{"formula": "TaW2GeSi5", "sg": "I4mm, no. 107", "xc": "r²SCAN", "calculated bandgap [eV]": 0.0}
{"formula": "Be2SeS", "sg": "P-4m2, no. 115", "xc": "HSE", "net magnetization [μB per atom]": 0.0}
{"formula": "(011)-oriented LiHgTiNbO6 surface", "sg": "Pc, no. 7", "xc": "r²SCAN", "γ_surf [J m⁻²]": 0.9}
{"formula": "Ti3Mo2Ge3", "sg": "P63/mcm", "xc": "r2SCAN, harmonic", "lowest zone-centre optical mode frequency calculated with r2SCAN (negative if imaginary) [cm^-1]": 82, "r2SCAN wavenumber of the highest optical mode at Γ excluding the non-analytical term [cm^-1]": 333, "lowest r2SCAN vibrational frequency among modes that double the unit cell (negative for an imaginary mode) [cm^-1]": 33, "max. imag. phonon freq. (r2SCAN, listed as negative, 0 if none) [cm^-1]": 0, "phonon cutoff frequency from r2SCAN [cm^-1]": 334, "average phonon frequency ⟨ω⟩ calculated with r2SCAN [cm^-1]": 200}
{"formula": "(001)-oriented Y4Si3H4Br4F10 surface", "sg": "C2/m, no. 12", "xc": "r²SCAN", "γ_surf [J m⁻²]": 0.0}
{"formula": "A-neodymia", "xc": "r²SCAN", "calculated density [g/cm³]": 7.23, "energy relative to competing phases [meV atom⁻¹]": 6, "experimental value": "density = 7.31 g/cm³"}
{"formula": "Cd2ZnAlSi2As5Se", "sg": "P1", "xc": "HSEsol", "remark": "without LO-TO splitting", "highest Γ-point phonon frequency [cm^-1]": 425}
{"formula": "CaGa2P2", "sg": "P63/mmc, no. 194", "xc": "HSE", "net magnetization [μB per atom]": 0.0}
{"formula": "Cs2NaAs3O9", "sg": "R3", "case": "(3-1-21) surface", "xc": "r²SCAN", "γ_surf [J m⁻²]": 0.2}
{"formula": "KUS3", "sg": "I4/mcm, no. 140", "xc": "HSE", "calculated direct band gap [eV]": 1.68, "calculated band gap with SOC [eV]": 1.38}
{"formula": "arsenic(III) selenide (As2Se3)", "sg": "C2, no. 5", "xc": "r2SCAN+rVV10", "B_0 [GPa]": 19, "experimental value": "As2Se3 (amorphous): bulk modulus = 14 GPa"}
{"formula": "Bi4AsO4Te", "sg": "Cmmm", "xc": "r²SCAN", "shear modulus μ [GPa]": 26, "Young's modulus of elasticity [GPa]": 70}
{"formula": "AgHg2GaS4", "sg": "I-42m", "xc": "r2SCAN+rVV10", "B_0 [GPa]": 66}
{"formula": "AlTiN2", "sg": "P4/mmm, no. 123", "xc": "r2SCAN+rVV10", "spectral width of the transparent region above the lowest plasmon frequency [eV]": 0.21, "hyperbolic window width ΔE [eV]": 0.09, "C*": 56, "lightness in CIE L*a*b* colour space": 57, "CIELAB red–green component": 48, "color coordinate b*": 28}
{"formula": "K2AsP", "sg": "P212121, no. 19", "xc": "HSE", "heat of formation [eV per atom]": -0.5}
{"formula": "Cu3AsO3", "sg": "I-43d, no. 220", "xc": "r2SCAN+U", "heat of formation [eV per atom]": -0.8}
{"formula": "Zn4As8O7", "sg": "P3, no. 143", "case": "carriers: electrons", "xc": "HSE", "HSE06-calculated limited DOS effective mass of electrons [mₑ]": 0.44}
{"formula": "LiC6", "sg": "R-3m, no. 166", "xc": "r²SCAN", "electrical resistivity at 300 K [μΩ·cm]": 4, "experimental value": "LiC6 (P6/mmm): resistivity = 55.6 μΩ cm (along c, conductivity, first-stage graphite intercalation compound)"}
{"formula": "Ca2Hg9Zn8", "sg": "R-3m, no. 166", "xc": "r²SCAN", "heat of formation [eV per atom]": -0.1}
{"formula": "(102)-oriented chalcopyrite zinc germanium dinitride surface", "xc": "r2SCAN+rVV10", "γ_surf [J m⁻²]": 2.3}
{"formula": "Sb3AsO6", "sg": "P21, no. 4", "xc": "r2SCAN+rVV10", "atomic volume [Å3/atom]": 16}
{"formula": "Hf4ZrN6", "sg": "Cmcm, no. 63", "xc": "r2SCAN, from the optical spectrum", "ħω_p (Drude) [eV]": 3.54}
{"formula": "Mo3N2", "sg": "R-3m, no. 166", "xc": "GGA-PBEsol", "calculated bandgap [eV]": 0.0}
{"formula": "TlScSe2", "sg": "R-3m, no. 166", "case": "carriers: electrons", "xc": "a thermal average over PBEsol's bands (fitted to HSE06's, with spin-orbit coupling)", "electron conductivity effective mass (HSE06) [mₑ]": 0.883}
{"formula": "PrNi2Pd2Al", "sg": "Cmmm, no. 65", "xc": "r²SCAN", "electrical resistivity at 300 K [μΩ·cm]": 14}
{"formula": "CoNi3Be5", "sg": "P-31m, no. 162", "xc": "a learned potential, on a structure that the potential relaxed and DFT didn't", "mean atomic volume of the structure optimised with a machine-learned potential and not with DFT [Å3/atom]": 8.63, "ΔE_f with both energy and relaxation from an ML potential instead of DFT [eV per atom]": -0.394, "ΔE_MLIP vs. competing phases (MLIP-relaxed, not DFT-relaxed) [meV atom⁻¹]": 15}
{"formula": "Pb2Lu2O5", "sg": "P-4m2, no. 115", "xc": "HSE", "calculated bandgap [eV]": 2.7}
{"formula": "Na2ZnPbSn4", "sg": "P1, no. 1", "xc": "HSE", "calculated bandgap [eV]": 0.0}
{"formula": "(20-1)-oriented ScV2MoC3H surface", "sg": "C2/m, no. 12", "xc": "r²SCAN", "vacuum work function [eV]": 2.0}
{"formula": "WB6O12", "sg": "R-3", "xc": "r2SCAN, from the elastic constants", "v_L (polycrystal) [km s⁻¹]": 4.80, "polycrystalline transverse sound velocity [km s⁻¹]": 2.71, "Θ_D (elastic) [K]": 390}
{"formula": "Cs2MgGeTe4", "sg": "C2/c", "case": "temperature: 300", "xc": "r2SCAN+rVV10", "relative weight of four-phonon processes in the scattering of heat-conducting phonons at 300 K (r2SCAN Boltzmann transport) [%]": 21.2, "κ-weighted median phonon MFP (r2SCAN, BTE, 300 K) [nm]": 8.6}
{"formula": "Li2CuTaS4", "sg": "P-42m", "case": "temperature: 300", "xc": "Boltzmann equation in PET-MAD, on a structure that the potential relaxed and DFT didn't", "MLIP-BTE fraction of phonon thermal conductivity arising from intermode tunneling at 300 K [%]": 2.15, "4-phonon scattering normalised by total scattering for heat-transporting modes at 300 K (phonon Boltzmann equation, MLFF) [%]": 16.8, "Λ_50 at 300 K (phonon BTE, MLIP) [nm]": 45.3, "phonon thermal conductivity along a at 300 K from the BTE with MLIP force constants [W/m·K]": 2.46, "lattice thermal conductivity along the b axis at 300 K from the Boltzmann transport equation with a machine-learning potential [W/m·K]": 2.46, "κ_ph ∥ c (300 K, BTE, ML potential) [W/m·K]": 8.81}